Computed values

With PBEsol, we obtain for ZrGe5N8 (R-3m, #166) an elastic stiffness c13 of 106.9 GPa, an elastic stiffness c33 of 370.2 GPa, an elastic stiffness c44 of 121.0 GPa, a Hill-averaged Poisson ratio of 0.243, a longitudinal sound speed in the polycrystalline material of 7.796 km s⁻¹ and a polycrystalline transverse sound velocity of 4.540 km s⁻¹.
With r²SCAN+D3(BJ)-ATM, we obtain for KNbO3 (Amm2) (+3.38% shear strain between [001] and [100]) a static εr of 44.6. In the lab, unstrained KNbO3 (Amm2) shows a static permittivity of 700 (293 K, approximate value).
Calculations on La4As (Pm-3m, #221) with PBEsol yield a Hill-averaged Poisson ratio of 0.350, a longitudinal sound speed in the polycrystalline material of 3.312 km s⁻¹, a polycrystalline transverse sound velocity of 1.592 km s⁻¹ and a Debye temperature (elastic) of 158.6 K.
Calculations on Mg2Cd2ZnTe5 (R3m, #160) with PET-OMat-S (machine-learned potential) yield a bulk modulus of 35 GPa.
Calculations on Al7As2Sb5 (R3m, #160) with r2SCAN yield an enthalpy of formation of -0.34 eV/atom.
With HSE06, we obtain for In2Al2PAs3 (P3m1, #156) ((10-10) biaxial strain, ε = +1.2%) (remark: without LO-TO splitting) a highest optical phonon frequency at Γ of 419 cm^-1.
With SevenNet-0 (machine-learned potential), we obtain for LaMnSi (P4/nmm) an atomic volume of 20.7 Å³/atom.
Calculations on Ti2MoAl2 (C2/m, #12) with AM05 yield an atomic volume of 15.6 Å³/atom.
With MACE-MPA-0+D3(BJ) (machine-learned potential), we obtain for ZnCdHgO3 (P1) a polycrystalline transverse sound velocity of 1.496 km s⁻¹ and a Debye temperature (elastic) of 203.4 K.
Calculations on TaVW4Mo2 (P-4m2) with PET-MAD-S 1.6 (machine-learned potential) yield an atomic volume of 15.8 Å³/atom.
With GW (G0W0 from PBE), we obtain for ordered MgS0.5Se0.5 (P-4m2, #115) a calculated lowest direct band-gap energy E_dir of 4.309 eV.
Calculations on GaAl2P3 (Pmn21, #31) with B1WC yield a calculated Eg of 2.27 eV.
With PET-MAD-S 1.6 (machine-learned potential), we obtain for ScRhAu2 (P4/mmm) (+3% uniaxial strain along [110], other dimensions held) a strain energy per atom of 7.378 meV per atom and a uniaxial stress (tension positive) of 4.674 GPa.
With r2SCAN, we obtain for Ti2W3 (R-3m) (+3% biaxial strain in the (0001) plane) a (0001) out-of-plane strain of -3.046 %.
With HSE06, we obtain for TaCo2B2 (I4/mmm, #139) an enthalpy of formation of -0.37 eV/atom.
With PBEsol, we obtain for Zr3P4 (I-43d, #220) (remark: without LO-TO splitting) a highest optical phonon frequency at Γ of 346 cm^-1.